gaseous Nb4Cl16F4 in the saturated vapor over solid Nb4Cl16F4 (molecular crystal, space group P-1, 1 formula unit per primitive cell) was studied in rev-vdW-DF2 (remark: this method missed its lab check on differences between like compounds; melting and decomposition are ignored; this functional's sublimation energies depend on the pseudopotentials), where its mole fraction (at the temperature where the vapor pressure is 1 Torr) equals 2e-08.
gaseous WOCl4 in the saturated vapor over solid WOCl4 (chain structure, space group I4, 1 formula unit per primitive cell) was studied in rev-vdW-DF2 (remark: this method missed its lab check on differences between like compounds; melting and decomposition are ignored; this functional's sublimation energies depend on the pseudopotentials), where its mole fraction (at the temperature where the vapor pressure is 1 Torr) equals 1.
gaseous GaC5H12N in the saturated vapor over solid Ga2(C5H10N)2H4 (C5H10N has SMILES C1CC[N-]CC1) (2 formula units per primitive cell of the P21/c molecular crystal) was studied in r2SCAN+rVV10//rev-vdW-DF2 (remark: the same calculation in rev-vdW-DF2 missed its lab check on differences between like compounds; melting and decomposition are ignored), where its mole fraction (at the temperature where the vapor pressure is 1 Torr) equals 7.9e-08.
Within r2SCAN+rVV10//rev-vdW-DF2, gaseous CrO2F2 in the saturated vapor over solid CrO2F2 (layered crystal, P21/c, 4 formula units in the primitive cell) (remark: the same calculation in rev-vdW-DF2 missed its lab check on differences between like compounds; melting and decomposition are ignored; the volume may be wrong, to judge by measurements; the crystal's bond lengths may be wrong, to judge by measurements) is found to have a mole fraction (at the temperature where the vapor pressure is 1 Torr) of 1.